DFT results

a-HfO2 with an OH site density of 6.7 sites/nm², inhibitor layer of acetic acid (bound by AcOH + OH* → C2H3O2* + H2O), cell footprint 1.19 nm² by r²SCAN+rVV10 (remark: this method missed its lab check on layers' densities and losses; one patch of a glass that a learned potential made) => saturation density of molecules, until sites are exhausted or further molecules bind over 1.0 eV more weakly than the first 6.7 molecules per nm²
amorphous oxide with a metal composition of In:Ga:Zn = 2:1:1, O atom (bonded to 2 In and 2 Zn; to 2 In and 1 Zn without the defect; 3.32 Å from the defect) at interstitial H (charge -1; as a hydroxyl; nearest metals In at 2.5 Å, In at 2.7 Å, Zn at 2.8 Å, Zn at 2.8 Å and In at 2.9 Å) by LAK on r²SCAN geometries (remark: such values missed their lab check; a learned potential made the glass; the structure isn't a minimum in HSE06; metals trap two of the electrons, and in HSE06 such forms are almost never as stable as charge +1; includes a lasting rearrangement of the glass) => ¹⁷O quadrupole coupling constant (C_Q) -1.61 MHz